{"formula": "RbNaCaLu4O8", "sg": "Cmc21, #36", "xc": "r2SCAN", "mass per unit volume [g/cc]": 7.65, "E_compound − E_competing phases [meV atom⁻¹]": 66, "cohesive energy [eV/atom]": 6.18}
{"formula": "Gd25Rh53", "sg": "P-3m1, #164", "xc": "r2SCAN", "mass per unit volume [g/cc]": 11.31, "E_compound − E_competing phases [meV atom⁻¹]": 2, "cohesive energy [eV/atom]": 5.69, "density of states at the Fermi energy [per eV per atom]": 0.56}
{"formula": "ScGe3", "sg": "Cmcm, #63", "xc": "PBEsol", "mass per unit volume [g/cc]": 6.08, "E_compound − E_competing phases [meV atom⁻¹]": 13, "density of states at the Fermi energy [per eV per atom]": 0.34}
{"formula": "Y2Ni2Cd", "sg": "P4/mbm, #127", "xc": "PBEsol", "mass per unit volume [g/cc]": 7.07, "E_compound − E_competing phases [meV atom⁻¹]": 15, "density of states at the Fermi energy [per eV per atom]": 0.71}